Computed values

| crystal | space group | case | theory | remark | result | measured |
|---|---|---|---|---|---|---|
| InSnBi | P3m1 | neutral Bi vacancy, 27-atom cell | DFT-r2SCAN | - | density of states within about 0.4 eV of the Fermi level 0.496 states/eV per atom | - |
| HfZrO4 | I41/a | neutral H interstitial, 24-atom cell, from the pure elements | DFT-r2SCAN | - | formation energy 3.14 eV | - |
| Cl6 Li1 Na2 Sc1 | R3 | neutral vacancy on the Cl sublattice (site 2 of 2), 40-atom cell, from the pure elements | r2SCAN+D3(BJ)-ATM | doubtful: it includes the strain energy of another functional's geometry | formation energy 4.54 eV | - |
| As1 B4 P3 | P-43m | - | QSGW | - | computed band gap 2.01 eV | - |
| Bi1 Hf1 Zr1(001) slab | Pnma | 14.2 Å film | DFT-PBEsol | - | surface energy 1.49 J/m2 | - |
| Co2 Cu2 In3 Sb3 | P3m1 | substitutional Ga impurity at the Co site (next to 1 Cu, 1 In and 6 Sb), 1 in 6 | DFT-PBEsol | - | density of states within about 0.4 eV of the Fermi level 0.494 states/eV per atom | - |
| Au1 Cu14 Rh1 | Amm2 | - | DFT-PBEsol | - | density of states within about 0.4 eV of the Fermi level 0.393 states/eV per atom | - |
| FePt4PdP | P4/mmm | neutral Pd vacancy, 28-atom cell | DFT-r2SCAN | not the ground state | density of states within about 0.4 eV of the Fermi level 0.529 states/eV per atom; spin polarisation near the Fermi level -50.52 %; net spin moment of the cell 18.61 μB; largest spin moment on one atom 3.663 μB | - |
| Zr3NbPd2 | - | (110) film, about 10 Å thick ({110} on the underlying cubic axes), with Pt for the outermost Pd | DFT-PBEsol | - | work function 3.97 eV | - |
| MgY3Pd2CuAl2 | Amm2 | (010) surface, 12.3 Å film | r2SCAN+rVV10 | - | surface energy 1.66 J/m2 | - |
| CoNi5 | P2/m | (001) surface, 18.0 Å film | DFT-r2SCAN | doubtful: it includes the strain energy of another functional's geometry | surface energy 2.05 J/m2 | - |
| Ge1 Y1(100) slab | Pnma | 7.9 Å film | DFT-PBEsol | - | computed band gap 0.00 eV | bulk Ge1 Y1 (Cmcm): band gap 0 eV (metallic, no gap) |
| Ca1 La1 P2 Pd5 | P4/mmm | substitutional Zr impurity at the La site, 1 in 4 | DFT-HSE06 | - | density of states within about 0.4 eV of the Fermi level 0.195 states/eV per atom | - |
| Al5 As5 Ga1 Sb1 | P3m1 | - | DFT-r2SCAN | - | lattice constant a 4.072 Å; lattice constant c 19.96 Å | - |
| Co5Cu | Pm | - | DFT-PBEsol | doubtful: it relaxed to a cell whose proportions differ from the given one's by over 8% | reflectance at 589 nm 71.73 %; refractive index at 589 nm 3.000; extinction coefficient at 589 nm 5.143; refractive index at 193 nm 1.406; extinction coefficient at 193 nm 2.091 | - |
| Ge1 N2 Sr1(001) slab | P2_1/c | 10.5 Å film | SCAN+rVV10 | - | ionization potential 3.38 eV | - |
| Sc6PtSe2 | P-62m | (10-10) surface, 19.4 Å film | MACE-MPA-0 (machine-learned potential) | - | surface energy 0.59 J/m2 | - |
| FrRbCu2Te2 | Cm | - | DFT-HSE06 | - | computed smallest direct gap 1.262 eV | - |
| MgCdZnS3 | Imm2 | (010) surface, 7.9 Å film | DFT-r2SCAN | - | computed smallest direct gap 2.704 eV | - |
| Ag1 Cd1 Cu1 Ge1 Se4 | I-4 | substitutional Ni impurity at the Ag site, 1 in 4 | r2SCAN+rVV10 | - | substitution energy 0.38 eV | - |
| Ag2 Al6 Co6 Cu1 Ir1 | I4mm | - | SevenNet-l3i5 (machine-learned potential) | doubtful: it relaxed to a cell whose proportions differ from the given one's by over 8% | highest zone-centre vibration of the computed cell 370.0 cm⁻¹; energy of mixing from AgCo3CuAl3 and AgCo3IrAl3 in the P4mm structure 3.869 meV/atom | - |
| Ag6 Au5 Zn1 | Immm | - | DFT-PBEsol | - | elastic Debye temperature 196.9 K | - |
| S5 Sc6 Se1(010) slab | C2/m | 16.5 Å film | DFT-HSE06 | doubtful: it includes the strain energy of another functional's geometry | surface energy 1.01 J/m2 | - |
| Al3 Ga1 N2 P2 | P3m1 | substitutional Zn impurity at the Ga site, 1 in 4 | BEEF-vdW | doubtful: it includes the strain energy of another functional's geometry | substitution energy 0.32 eV | - |